Task: estimate the DFT (r2SCAN) result for NpRu2Ge2 (space group I4/mmm).
Answer: formation enthalpy -0.61 eV/atom

Task: estimate the DFT (r2SCAN) result for Cs2MnSnCl6 (space group Fm-3m).
Answer: formation enthalpy -1.79 eV/atom

Q: What does DFT-PBE give for CsLaTe4 (space group P4/nbm)?
A: The formation enthalpy is -1.03 eV/atom.

Task: estimate the r2SCANh result for K4ScCr2F12 (space group Fdd2).
Answer: formation enthalpy -3.36 eV/atom

Task: estimate the DFT (r2SCAN) result for Li2SrSiO4 (space group I-42m).
Answer: formation enthalpy -2.89 eV/atom

Q: What does DFT (r2SCAN) give for GdMgCo4 (space group F-43m)?
A: The formation enthalpy is -0.06 eV/atom.

Task: estimate the DFT-PBE result for CaSnN2 (space group R-3m).
Answer: formation enthalpy -0.40 eV/atom

Task: estimate the r2SCAN+U+rVV10 result for Sr3Co2O5Cl2 (space group Ccce).
Answer: formation enthalpy -2.32 eV/atom

Task: estimate the DFT (r2SCAN) result for LiPd2Tl (space group I4/mmm).
Answer: formation enthalpy -0.41 eV/atom

Task: estimate the DFT-PBE result for BaTi2Sb2 (space group I4/mmm).
Answer: formation enthalpy -0.61 eV/atom

Task: estimate the vdW-DF-cx result for BiSbBr2 (space group C2/m).
Answer: formation enthalpy -0.44 eV/atom

Q: What does DFT (r2SCAN) give for WReSiN3 (space group P-3m1)?
A: The formation enthalpy is -0.67 eV/atom.

Q: What does r2SCAN+rVV10 give for trigonal FeGa2S4?
A: The formation enthalpy is -0.72 eV/atom.

Task: estimate the DFT (r2SCAN) result for RbLuSe2 (space group R-3m).
Answer: formation enthalpy -1.96 eV/atom

Q: What does DFT (r2SCAN) give for ScMnNi4 (space group F-43m)?
A: The formation enthalpy is -0.38 eV/atom.

Q: What does DFT-PBE give for MgB12S6 (space group R-3m) (non-spin-polarized)?
A: The formation enthalpy is -0.31 eV/atom.